Computed values

According to rev-vdW-DF2, Al(NMe2)3 adsorbed on bare RuAl(110) (coverage 1.00 per nm², intact) has a shortest adsorbate–surface Al–Ru distance of 2.66 Å.

According to rev-vdW-DF2, AlH2(Me-amd)* on Ru(0001) (Me-amd: N,N'-dimethylacetamidinate) (remark: some starts fell apart, so it may be short-lived) has a shortest Al-Ru distance (adsorbate Al, surface Ru) of 2.49 Å, a shortest H-Ru distance (adsorbate H, surface Ru) of 1.68 Å, a length of the longest Al-N bond within the adsorbed species of 1.93 Å, a length of the longest C-N bond within the adsorbed species of 1.44 Å, an aluminum–carbon bond length in the adsorbate of 2.35 Å and an intramolecular C–C bond length of the adsorbed species of 1.50 Å.